Computed values

trigonal CdSSeZn (space group #156) by r²SCAN → ΔE_hull 87 meV per atom, E_coh 2.79 eV per atom, theoretical density 5.00 g cm⁻³
tetragonal MnNbO6Ta (space group #102) by r²SCAN+U → ΔE_hull 25 meV per atom, theoretical density 6.63 g cm⁻³, formation energy with SOC -2.905 eV per atom